Computed values

Calculations on MoBO3 [R-3c, No. 167] (temperature: 300, mass of: Mo, mass: 45.0) with Boltzmann equation in r²SCAN+U, with Mo's mass set to 45 yield a mean width of the phonons, as a share of their frequency, at 300 K by the Boltzmann equation in r2SCAN+U, with one element's mass changed of 0.51 %, a share of the lattice thermal conductivity that is tunnelling between modes at 300 K by the Boltzmann equation in r2SCAN+U, with one element's mass changed of 0.92 %, a share of the heat-carrying phonons' scattering that is by four-phonon collisions at 300 K by the Boltzmann equation in r2SCAN+U, with one element's mass changed of 5.1 % and a free path beyond which half of the heat is carried at 300 K by the Boltzmann equation in r2SCAN+U, with one element's mass changed of 78.0 nm.

With Boltzmann equation in r²SCAN+U, with Rb's mass set to 39.1, we obtain for MnMgRb2F6 [Fm-3m, No. 225] (temperature: 300, mass of: Rb, mass: 39.1) a mean width of the phonons, as a share of their frequency, at 300 K by the Boltzmann equation in r2SCAN+U, with one element's mass changed of 2.32 %, a share of the lattice thermal conductivity that is tunnelling between modes at 300 K by the Boltzmann equation in r2SCAN+U, with one element's mass changed of 9.00 %, a share of the heat-carrying phonons' scattering that is by four-phonon collisions at 300 K by the Boltzmann equation in r2SCAN+U, with one element's mass changed of 19.3 % and a free path beyond which half of the heat is carried at 300 K by the Boltzmann equation in r2SCAN+U, with one element's mass changed of 11.0 nm.

Calculations on MnMg3O4 [R-3m, No. 166] (temperature: 300, mass of: Mn, mass: 24.3) with Boltzmann equation in r²SCAN+U, with Mn's mass set to 24.3 yield a mean width of the phonons, as a share of their frequency, at 300 K by the Boltzmann equation in r2SCAN+U, with one element's mass changed of 0.98 %, a share of the lattice thermal conductivity that is tunnelling between modes at 300 K by the Boltzmann equation in r2SCAN+U, with one element's mass changed of 2.81 %, a share of the heat-carrying phonons' scattering that is by four-phonon collisions at 300 K by the Boltzmann equation in r2SCAN+U, with one element's mass changed of 11.1 % and a free path beyond which half of the heat is carried at 300 K by the Boltzmann equation in r2SCAN+U, with one element's mass changed of 24.6 nm.

With Boltzmann equation in r²SCAN+U, with Sn's mass set to 195.1, we obtain for SnNiO3 [R3c, No. 161] (temperature: 300, mass of: Sn, mass: 195.1) a mean width of the phonons, as a share of their frequency, at 300 K by the Boltzmann equation in r2SCAN+U, with one element's mass changed of 1.21 %, a share of the lattice thermal conductivity that is tunnelling between modes at 300 K by the Boltzmann equation in r2SCAN+U, with one element's mass changed of 1.17 %, a share of the heat-carrying phonons' scattering that is by four-phonon collisions at 300 K by the Boltzmann equation in r2SCAN+U, with one element's mass changed of 2.5 % and a free path beyond which half of the heat is carried at 300 K by the Boltzmann equation in r2SCAN+U, with one element's mass changed of 167.9 nm.

Calculations on NiMgO2 [P4/mmm, No. 123] (temperature: 300, mass of: Mg, mass: 58.7) with Boltzmann equation in r²SCAN+U, with Mg's mass set to 58.7 yield a mean width of the phonons, as a share of their frequency, at 300 K by the Boltzmann equation in r2SCAN+U, with one element's mass changed of 1.44 %, a share of the lattice thermal conductivity that is tunnelling between modes at 300 K by the Boltzmann equation in r2SCAN+U, with one element's mass changed of 0.61 %, a share of the heat-carrying phonons' scattering that is by four-phonon collisions at 300 K by the Boltzmann equation in r2SCAN+U, with one element's mass changed of 6.5 % and a free path beyond which half of the heat is carried at 300 K by the Boltzmann equation in r2SCAN+U, with one element's mass changed of 257.7 nm.

With Boltzmann equation in r²SCAN+U, with Ba's mass set to 226, we obtain for WFeBa2O6 [I4/mmm, No. 139] (temperature: 300, mass of: Ba, mass: 226.0) a mean width of the phonons, as a share of their frequency, at 300 K by the Boltzmann equation in r2SCAN+U, with one element's mass changed of 2.22 %, a share of the lattice thermal conductivity that is tunnelling between modes at 300 K by the Boltzmann equation in r2SCAN+U, with one element's mass changed of 6.42 %, a share of the heat-carrying phonons' scattering that is by four-phonon collisions at 300 K by the Boltzmann equation in r2SCAN+U, with one element's mass changed of 5.6 % and a free path beyond which half of the heat is carried at 300 K by the Boltzmann equation in r2SCAN+U, with one element's mass changed of 18.7 nm.

Calculations on V3Ni2CuCa2O12 [P2_1/c, No. 14] (temperature: 300, mass of: Cu, mass: 107.9) with Boltzmann equation in r²SCAN+U, with Cu's mass set to 107.9 yield a mean width of the phonons, as a share of their frequency, at 300 K by the Boltzmann equation in r2SCAN+U, with one element's mass changed of 2.70 %, a share of the lattice thermal conductivity that is tunnelling between modes at 300 K by the Boltzmann equation in r2SCAN+U, with one element's mass changed of 37.00 %, a share of the heat-carrying phonons' scattering that is by four-phonon collisions at 300 K by the Boltzmann equation in r2SCAN+U, with one element's mass changed of 12.0 % and a free path beyond which half of the heat is carried at 300 K by the Boltzmann equation in r2SCAN+U, with one element's mass changed of 13.6 nm.

With Boltzmann equation in r²SCAN+U, with Ni's mass set to 24.3, we obtain for Ni2Ge3O8 [R-3m, No. 166] (temperature: 300, mass of: Ni, mass: 24.3) a mean width of the phonons, as a share of their frequency, at 300 K by the Boltzmann equation in r2SCAN+U, with one element's mass changed of 1.35 %, a share of the lattice thermal conductivity that is tunnelling between modes at 300 K by the Boltzmann equation in r2SCAN+U, with one element's mass changed of 2.66 %, a share of the heat-carrying phonons' scattering that is by four-phonon collisions at 300 K by the Boltzmann equation in r2SCAN+U, with one element's mass changed of 2.2 % and a free path beyond which half of the heat is carried at 300 K by the Boltzmann equation in r2SCAN+U, with one element's mass changed of 71.7 nm.

With Boltzmann equation in r²SCAN+U, with V's mass set to 74.9, we obtain for VNi2O4F [P2_1/c, No. 14] (temperature: 300, mass of: V, mass: 74.9) a mean width of the phonons, as a share of their frequency, at 300 K by the Boltzmann equation in r2SCAN+U, with one element's mass changed of 1.62 %, a share of the lattice thermal conductivity that is tunnelling between modes at 300 K by the Boltzmann equation in r2SCAN+U, with one element's mass changed of 5.97 %, a share of the heat-carrying phonons' scattering that is by four-phonon collisions at 300 K by the Boltzmann equation in r2SCAN+U, with one element's mass changed of 6.0 % and a free path beyond which half of the heat is carried at 300 K by the Boltzmann equation in r2SCAN+U, with one element's mass changed of 50.5 nm.

Calculations on Mo2WO6 [P4_2/mnm, No. 136] (temperature: 300, mass of: W, mass: 96.0) with Boltzmann equation in r²SCAN+U, with W's mass set to 96 yield a mean width of the phonons, as a share of their frequency, at 300 K by the Boltzmann equation in r2SCAN+U, with one element's mass changed of 0.90 %, a share of the lattice thermal conductivity that is tunnelling between modes at 300 K by the Boltzmann equation in r2SCAN+U, with one element's mass changed of 1.52 %, a share of the heat-carrying phonons' scattering that is by four-phonon collisions at 300 K by the Boltzmann equation in r2SCAN+U, with one element's mass changed of 2.9 % and a free path beyond which half of the heat is carried at 300 K by the Boltzmann equation in r2SCAN+U, with one element's mass changed of 96.3 nm.

Calculations on Ag2BiNi2As3O12 [I4_1/acd, No. 142] (temperature: 300, mass of: As, mass: 50.9) with Boltzmann equation in r²SCAN+U, with As's mass set to 50.9 yield a mean width of the phonons, as a share of their frequency, at 300 K by the Boltzmann equation in r2SCAN+U, with one element's mass changed of 3.27 %, a share of the lattice thermal conductivity that is tunnelling between modes at 300 K by the Boltzmann equation in r2SCAN+U, with one element's mass changed of 37.36 %, a share of the heat-carrying phonons' scattering that is by four-phonon collisions at 300 K by the Boltzmann equation in r2SCAN+U, with one element's mass changed of 10.6 % and a free path beyond which half of the heat is carried at 300 K by the Boltzmann equation in r2SCAN+U, with one element's mass changed of 22.3 nm.

Calculations on VHfO3 [R3c, No. 161] (temperature: 300, mass of: Hf, mass: 51.0) with Boltzmann equation in r²SCAN+U, with Hf's mass set to 51 yield a mean width of the phonons, as a share of their frequency, at 300 K by the Boltzmann equation in r2SCAN+U, with one element's mass changed of 0.90 %, a share of the lattice thermal conductivity that is tunnelling between modes at 300 K by the Boltzmann equation in r2SCAN+U, with one element's mass changed of 1.00 %, a share of the heat-carrying phonons' scattering that is by four-phonon collisions at 300 K by the Boltzmann equation in r2SCAN+U, with one element's mass changed of 3.0 % and a free path beyond which half of the heat is carried at 300 K by the Boltzmann equation in r2SCAN+U, with one element's mass changed of 51.9 nm.

With Boltzmann equation in r²SCAN+U, with Sr's mass set to 137.3, we obtain for Sr7Mn4O15 [P21/c] (temperature: 300, mass of: Sr, mass: 137.3) a mean width of the phonons, as a share of their frequency, at 300 K by the Boltzmann equation in r2SCAN+U, with one element's mass changed of 3.01 %, a share of the lattice thermal conductivity that is tunnelling between modes at 300 K by the Boltzmann equation in r2SCAN+U, with one element's mass changed of 34.45 %, a share of the heat-carrying phonons' scattering that is by four-phonon collisions at 300 K by the Boltzmann equation in r2SCAN+U, with one element's mass changed of 12.1 % and a free path beyond which half of the heat is carried at 300 K by the Boltzmann equation in r2SCAN+U, with one element's mass changed of 17.8 nm.